crystal	symmetry	system	method	remark	specific surface energy [J/m^2]
NiFe3Zr2	P63/mmc	(10-10) face	r²SCAN	-	2.21
Ce2LiKO5	I4/mcm	(101) face	r²SCAN	-	0.79
TaGaSb	P4/nmm	(001) surface	r²SCAN	-	0.82
AlBiTe2	P-3m1	(11-20) face	r2SCAN+rVV10	perhaps lowered by a distortion	0.20